First-principles data

r²SCAN predicts that the 81 O atoms in amorphous In-Zn oxide (In:Zn = 1:3) (defect-free, quenched sample 5) (remark: not checked against measurements; a learned potential made the glass) has an initial-state O 1s core-electron binding energy (CEBE) relative to the mean of all O atoms, averaged across the 4 with bonds to 2 In and 1 Zn of -0.29 eV, an initial-state O 1s core-electron binding energy (CEBE) relative to the mean of all O atoms, averaged across the 20 with bonds to 2 In and 2 Zn of -0.01 eV, an initial-state O 1s core-electron binding energy (CEBE) relative to the mean of all O atoms, averaged across the 5 with bonds to 3 In and 1 Zn of -0.01 eV, an initial-state O 1s core-electron binding energy (CEBE) relative to the mean of all O atoms, averaged across the 24 with bonds to 1 In and 3 Zn of 0.08 eV and an initial-state O 1s core-electron binding energy (CEBE) relative to the mean of all O atoms, averaged across the 19 with bonds to 4 Zn of 0.04 eV.
r²SCAN gives the 12 O atoms (those within 4 Å of the defect) at an O vacancy holding one H (charge +1; as H on metal; the missing O was bonded to 2 In and 2 Ga; nearest metals Ga at 1.8 Å, Ga at 2.1 Å, In at 2.5 Å, In at 2.6 Å and In at 3.6 Å) in a-InGaZnO (In:Ga:Zn = 3:2:1) (remark: not checked against measurements; a learned potential made the glass; without the cell's charged background, about 0.2 eV higher per unit of positive charge) an initial-state ⟨E_B(defect) − E_B(no defect)⟩ for the O 1s level of the same atoms of 0.13 eV.
r²SCAN predicts that the 18 O atoms (those within 4 Å of the defect) at an O vacancy with one H 3.0 Å away (charge -1; as H on metal; the missing O was bonded to 1 Ga and 2 Zn; the metals nearest to the vacant site are Ga at 1.6 Å, Zn at 1.7 Å, Zn at 2.0 Å, Zn at 3.0 Å and Zn at 3.2 Å) in a-InGaZnO (In:Ga:Zn = 5:1:3) (remark: not checked against measurements; a learned potential made the glass; it may ionize in a larger cell; metals trap two of the electrons, and in HSE06 such forms are almost never as stable as charge +1; without the cell's charged background, about 0.2 eV higher per unit of positive charge) has an initial-state ⟨E_B(defect) − E_B(no defect)⟩ for the O 1s level of the same atoms of -0.15 eV.
r²SCAN predicts that the 18 O atoms (those within 4 Å of the defect) at an O vacancy with one H 2.3 Å away (charge -1; as H on metal; the missing O was bonded to 1 In and 3 Ga; the metals nearest to the vacant site are Ga at 1.6 Å, Ga at 1.7 Å, Ga at 2.3 Å, In at 2.7 Å and Ga at 3.3 Å) in amorphous In-Ga mixed oxide with a molar In-to-Ga ratio of 1:2 (remark: not checked against measurements; a learned potential made the glass; metals trap two of the electrons, and in HSE06 such forms are almost never as stable as charge +1; without the cell's charged background, about 0.2 eV higher per unit of positive charge) has an initial-state ⟨E_B(defect) − E_B(no defect)⟩ for the O 1s level of the same atoms of -0.13 eV.
r²SCAN predicts that the 102 O atoms in amorphous In-Ga-Zn oxide (In:Ga:Zn = 1:4:1) (defect-free, quenched sample 7) (remark: not checked against measurements; a learned potential made the glass) has an initial-state O 1s core-electron binding energy (CEBE) relative to the mean of all O atoms, averaged across the 3 with bonds to 2 In and 1 Ga of 0.07 eV, an initial-state O 1s core-electron binding energy (CEBE) relative to the mean of all O atoms, averaged across the 4 with bonds to 2 In and 2 Ga of 0.34 eV, a site-averaged initial-state O 1s core-electron binding energy (CEBE) shift in the 2 In + 1 Ga + 1 Zn coordination environment (6 sites, zero at the mean of all O) of 0.08 eV, an initial-state O 1s core-electron binding energy (CEBE) relative to the mean of all O atoms, averaged across the 17 with bonds to 1 In and 2 Ga of -0.10 eV, a site-averaged initial-state O 1s core-electron binding energy (CEBE) shift in the 1 In + 2 Ga + 1 Zn coordination environment (6 sites, zero at the mean of all O) of 0.28 eV and a site-averaged initial-state O 1s core-electron binding energy (CEBE) shift in the 1 In + 1 Ga + 1 Zn coordination environment (10 sites, zero at the mean of all O) of -0.39 eV.
r²SCAN predicts that the 11 O atoms (those within 4 Å of the defect) at an O vacancy (charge 0; the missing O was bonded to 2 In and 1 Ga; nearest metals Zn at 1.5 Å, Ga at 1.8 Å, In at 2.2 Å, In at 2.4 Å and In at 3.7 Å) in a-InGaZnO (In:Ga:Zn = 1:2:1) (remark: not checked against measurements; a learned potential made the glass) has an initial-state ⟨E_B(defect) − E_B(no defect)⟩ for the O 1s level of the same atoms of 0.15 eV.
r²SCAN predicts that the 9 O atoms (those within 4 Å of the defect) at an O vacancy (charge +2; the missing O was bonded to 1 In and 3 Zn; nearest metals Zn at 2.1 Å, Zn at 2.3 Å, In at 2.6 Å, Zn at 2.9 Å and Zn at 2.9 Å) in amorphous In-Zn mixed oxide with a molar In-to-Zn ratio of 1:2 (remark: not checked against measurements; a learned potential made the glass; without the cell's charged background, about 0.2 eV higher per unit of positive charge) has an initial-state ⟨E_B(defect) − E_B(no defect)⟩ for the O 1s level of the same atoms of 0.20 eV.
r²SCAN predicts that the 10 O atoms (those within 4 Å of the defect) at an O vacancy holding one H (charge +1; as H on metal; the missing O was bonded to 2 Ga and 1 Zn; nearest metals Ga at 1.6 Å, Zn at 1.9 Å, Ga at 2.1 Å, Zn at 3.4 Å and Zn at 3.7 Å) in amorphous Ga-Zn oxide (Ga:Zn = 2:1) (remark: not checked against measurements; a learned potential made the glass; without the cell's charged background, about 0.2 eV higher per unit of positive charge) has an initial-state ⟨E_B(defect) − E_B(no defect)⟩ for the O 1s level of the same atoms of -0.24 eV.
r²SCAN gives the 11 non-hydroxyl O atoms (those within 4 Å of the defect) at interstitial H (charge -1; as a hydroxyl; nearest metals In at 2.7 Å, In at 2.7 Å, In at 2.7 Å, In at 2.8 Å and Ga at 3.1 Å) in a-InGaZnO (In:Ga:Zn = 3:1:1) (remark: not checked against measurements; a learned potential made the glass; metals trap two of the electrons, and in HSE06 such forms are almost never as stable as charge +1; includes a lasting rearrangement of the glass; without the cell's charged background, about 0.2 eV higher per unit of positive charge) an initial-state ⟨E_B(defect) − E_B(no defect)⟩ for the O 1s level of the same atoms of -0.16 eV.
r²SCAN gives the 13 O atoms (those within 4 Å of the defect) at an O vacancy (charge +2; the missing O was bonded to 1 In and 2 Ga; nearest metals Ga at 2.2 Å, Ga at 2.3 Å, In at 2.5 Å, Ga at 2.8 Å and Ga at 3.6 Å) in amorphous In-Ga oxide (In:Ga = 1:1) (remark: not checked against measurements; a learned potential made the glass; without the cell's charged background, about 0.2 eV higher per unit of positive charge) an initial-state ⟨E_B(defect) − E_B(no defect)⟩ for the O 1s level of the same atoms of 0.45 eV.
r²SCAN predicts that the 16 O atoms (those within 4 Å of the defect) at an O vacancy with one H 2.2 Å away (charge -1; as H on metal; the missing O was bonded to 3 Ga; the metals nearest to the vacant site are Ga at 1.6 Å, Ga at 1.6 Å, Ga at 2.5 Å, Ga at 3.2 Å and Ga at 3.3 Å) in amorphous In-Ga-Zn oxide (In:Ga:Zn = 1:3:2) (remark: not checked against measurements; a learned potential made the glass; metals trap two of the electrons, and in HSE06 such forms are almost never as stable as charge +1; without the cell's charged background, about 0.2 eV higher per unit of positive charge) has an initial-state ⟨E_B(defect) − E_B(no defect)⟩ for the O 1s level of the same atoms of -0.22 eV.
r²SCAN predicts that the 18 O atoms (those within 4 Å of the defect) at an O vacancy with one H 3.4 Å away (charge -1; as H on metal; the missing O was bonded to 2 In, 1 Ga and 1 Zn; the metals nearest to the vacant site are In at 1.5 Å, In at 1.8 Å, In at 2.6 Å, In at 2.8 Å and Ga at 3.4 Å) in a-InGaZnO (In:Ga:Zn = 2:3:1) (remark: not checked against measurements; a learned potential made the glass; metals trap two of the electrons, and in HSE06 such forms are almost never as stable as charge +1; without the cell's charged background, about 0.2 eV higher per unit of positive charge) has an initial-state ⟨E_B(defect) − E_B(no defect)⟩ for the O 1s level of the same atoms of 0.07 eV.
r²SCAN predicts that the 16 O atoms (those within 4 Å of the defect) at an O vacancy with one H 2.9 Å away (charge -1; as H on metal; the missing O was bonded to 3 In; the metals nearest to the vacant site are In at 1.9 Å, In at 1.9 Å, In at 2.0 Å, Zn at 2.9 Å and Ga at 3.5 Å) in a-InGaZnO4 cooled at a rate of 3 × 10¹² K/s (remark: not checked against measurements; a learned potential made the glass; metals trap two of the electrons, and in HSE06 such forms are almost never as stable as charge +1; includes a lasting rearrangement of the glass; without the cell's charged background, about 0.2 eV higher per unit of positive charge) has an initial-state ⟨E_B(defect) − E_B(no defect)⟩ for the O 1s level of the same atoms of -0.08 eV.
PBEsol on r2SCAN geometries predicts that the model's 50 O atoms bonded to three Hf in the amorphous HfO2 in a stack of TiN(111)/amorphous HfO2/TiN(111) with an excess of 5.2 O atoms nm⁻² (remark: atoms' shifts narrowly missed their lab check; one small model of the interface; the stack has a lower, rebuilt form; the shift's zero is unsure by a few tenths of an eV) has an avg. initial-state O 1s BE shift vs. the mean BE in a-HfO2, 3–5.5 Å from the metal of -0.22 eV, a min. initial-state O 1s BE shift vs. the mean BE in a-HfO2, 3–5.5 Å from the metal of -0.85 eV and a maximum initial-state ΔE_B(O 1s) relative to the mean E_B at 3–5.5 Å from the metal in amorphous HfO2 of 0.13 eV.
r²SCAN gives the 15 O atoms (those within 4 Å of the defect) at an O vacancy holding one H (charge +1; as H on metal; the missing O was bonded to 1 In and 2 Zn; nearest metals Zn at 1.9 Å, Zn at 2.0 Å, In at 2.1 Å, In at 3.3 Å and Ga at 3.4 Å) in a-InGaZnO (In:Ga:Zn = 3:1:2) (remark: not checked against measurements; a learned potential made the glass; without the cell's charged background, about 0.2 eV higher per unit of positive charge) an initial-state ⟨E_B(defect) − E_B(no defect)⟩ for the O 1s level of the same atoms of 0.15 eV.
r²SCAN predicts that the 14 O atoms (those within 4 Å of the defect) at an O vacancy holding one H (charge +1; as H on metal; the missing O was bonded to 3 In and 1 Zn; nearest metals Zn at 1.8 Å, In at 2.2 Å, In at 2.3 Å, In at 2.8 Å and In at 2.9 Å) in amorphous In-Zn oxide (In:Zn = 1:1) (remark: not checked against measurements; a learned potential made the glass; without the cell's charged background, about 0.2 eV higher per unit of positive charge) has an initial-state ⟨E_B(defect) − E_B(no defect)⟩ for the O 1s level of the same atoms of 0.06 eV.
r²SCAN predicts that the 11 O atoms (those within 4 Å of the defect) at an O vacancy (charge 0; the missing O was bonded to 1 Ga and 3 Zn; nearest metals Zn at 1.4 Å, Zn at 1.8 Å, Zn at 1.8 Å, Ga at 3.2 Å and Zn at 3.2 Å) in amorphous Ga-Zn mixed oxide with a molar Ga-to-Zn ratio of 1:2 (remark: not checked against measurements; a learned potential made the glass; includes a lasting rearrangement of the glass) has an initial-state ⟨E_B(defect) − E_B(no defect)⟩ for the O 1s level of the same atoms of 0.09 eV.
r²SCAN gives the 13 non-hydroxyl O atoms (those within 4 Å of the defect) at interstitial H (charge +1; as a hydroxyl; nearest metals In at 2.4 Å, In at 2.6 Å, Ga at 2.8 Å, In at 2.8 Å and In at 3.0 Å) in amorphous In-Ga mixed oxide with a molar In-to-Ga ratio of 3:1 (remark: not checked against measurements; a learned potential made the glass; includes a lasting rearrangement of the glass; without the cell's charged background, about 0.2 eV higher per unit of positive charge) an initial-state ⟨E_B(defect) − E_B(no defect)⟩ for the O 1s level of the same atoms of -0.03 eV.
r²SCAN predicts that the 11 non-hydroxyl O atoms (those within 4 Å of the defect) at interstitial H (charge +1; as a hydroxyl; nearest metals Zn at 2.3 Å, Zn at 2.4 Å, Zn at 2.5 Å, Zn at 2.5 Å and Zn at 2.8 Å) in amorphous In-Zn mixed oxide with a molar In-to-Zn ratio of 1:5 (remark: not checked against measurements; a learned potential made the glass; without the cell's charged background, about 0.2 eV higher per unit of positive charge) has an initial-state ⟨E_B(defect) − E_B(no defect)⟩ for the O 1s level of the same atoms of 0.09 eV.